Formula	Symmetry	Case	Theory	Remark	Result
tetragonal ScPd5As	P4/mmm	Ga-for-As substitution (GaAs), site fraction 1/4	DFT-LDA	-	mean density of states in a window of roughly ±0.4 eV centred on EF 0.203 states/eV per atom
tetragonal TaW2Mo	P4mm	-	MS0	-	mean density of states in a window of roughly ±0.4 eV centred on EF 0.431 states/eV per atom
orthorhombic ScPtZn	Cmcm	neutral B at an interstitial site (B_i), periodic cell with 36 atoms	r2SCAN+D3(BJ)-ATM	-	mean density of states in a window of roughly ±0.4 eV centred on EF 0.461 states/eV per atom
hexagonal BaRh6Si4	P-6m2	-	DFT-LDA	-	mean density of states in a window of roughly ±0.4 eV centred on EF 0.359 states/eV per atom
rhombohedral Al3C	R-3m	-	HSE06 hybrid DFT	-	mean density of states in a window of roughly ±0.4 eV centred on EF 0.213 states/eV per atom
tetragonal FeCo5Ga2	I4/mmm	-	DFT (PBEsol)	-	mean density of states in a window of roughly ±0.4 eV centred on EF 0.864 states/eV per atom; spin polarisation of the electronic states near the Fermi level -52.50 %; maximum local spin moment 2.731 μ_B
cubic Fe3Al	Fm-3m	Ag-for-Al substitution (AgAl), Ag doping level: 12.5%	DFT (PBEsol)	-	mean density of states in a window of roughly ±0.4 eV centred on EF 1.032 states/eV per atom; spin polarisation of the electronic states near the Fermi level -25.82 %; net spin magnetization integrated over the cell 47.99 μ_B; maximum local spin moment 2.402 μ_B
SrRuIr2Ga4	R-3m	Ca substituting for Sr, 1 in 4	DFT (PBEsol)	-	mean density of states in a window of roughly ±0.4 eV centred on EF 0.398 states/eV per atom
HfTaNb	Cm	-	DFT-LDA	-	mean density of states in a window of roughly ±0.4 eV centred on EF 1.284 states/eV per atom
quaternary Heusler TiFeCoSn	-	neutral Fe-on-Ti antisite defect (FeTi), periodic cell with 32 atoms	r2SCAN meta-GGA	-	mean density of states in a window of roughly ±0.4 eV centred on EF 0.703 states/eV per atom; spin polarisation of the electronic states near the Fermi level -5.70 %; net spin magnetization integrated over the cell 14.03 μ_B; maximum local spin moment 2.931 μ_B
tetragonal Y2AuAg3	P4mm	Ca-for-Y substitution (CaY) (next to 6 Ag and 4 Au), site fraction 1/8	HISS	-	mean density of states in a window of roughly ±0.4 eV centred on EF 0.297 states/eV per atom
orthorhombic YbCuSb	Cmc21	As-for-Sb substitution (AsSb), site fraction 1/8	HSE06 hybrid DFT	doubtful: the cells may differ in a second way, such as a distortion that only some of them made, so their differences needn't come from the stated change	mean density of states in a window of roughly ±0.4 eV centred on EF 0.064 states/eV per atom
tetragonal Y2PdAu3Ga4	P-4m2	neutral vacancy on the Ga sublattice (VGa) (site 3 of 3), periodic cell with 30 atoms	r2SCAN+rVV10	-	mean density of states in a window of roughly ±0.4 eV centred on EF 0.424 states/eV per atom
tetragonal YPt6Ga	P4/mmm	-	HLE17	-	mean density of states in a window of roughly ±0.4 eV centred on EF 0.560 states/eV per atom
4H-NbSe2	-	Te-for-Se substitution (TeSe) (site 1 of 4), Te doping level: 12.5%	HSE06+D3(BJ)	-	mean density of states in a window of roughly ±0.4 eV centred on EF 0.610 states/eV per atom
cubic Rh3Pt	Pm-3m	Fe-for-Rh substitution (FeRh), site fraction 1/24	r2SCAN meta-GGA	-	mean density of states in a window of roughly ±0.4 eV centred on EF 1.339 states/eV per atom; spin polarisation of the electronic states near the Fermi level 1.63 %; maximum local spin moment 3.421 μ_B
trigonal TiPt4S3Se7	P3m1	-	GFN1-xTB (tight binding)	doubtful: it relaxed to a cell whose proportions differ from the given one's by over 8%	mean density of states in a window of roughly ±0.4 eV centred on EF 0.775 states/eV per atom
tetragonal CeNi2P2	I4/mmm	neutral vacancy on the P sublattice (VP), periodic cell with 25 atoms	HSE06 hybrid DFT	doubtful: the average over energy may be far from the value at the Fermi level itself, and can even change the other way	mean density of states in a window of roughly ±0.4 eV centred on EF 0.426 states/eV per atom
tetragonal CaMg4Pd2	P42/mnm	Sn-for-Mg substitution (SnMg), site fraction 1/16	HSE06 hybrid DFT	-	mean density of states in a window of roughly ±0.4 eV centred on EF 0.340 states/eV per atom
orthorhombic Mo4NiCuAl10	Pmmm	-	optPBE-vdW	-	mean density of states in a window of roughly ±0.4 eV centred on EF 0.463 states/eV per atom
tetragonal IrRhGa8Al2	I422	-	vdW-DF3-opt1	-	mean density of states in a window of roughly ±0.4 eV centred on EF 0.359 states/eV per atom
monoclinic HfTi3Ge2Si6	C2	Al-for-Ge substitution (AlGe) (10-fold site), site fraction 1/6	r2SCAN+SOC	-	mean density of states in a window of roughly ±0.4 eV centred on EF 0.351 states/eV per atom
rhombohedral Ag5Cu3	R-3m	-	BEEF-vdW	-	mean density of states in a window of roughly ±0.4 eV centred on EF 0.288 states/eV per atom
cubic Au3In	Pm-3m	neutral N at an interstitial site (N_i), periodic cell with 32 atoms	OFR2	-	mean density of states in a window of roughly ±0.4 eV centred on EF 0.339 states/eV per atom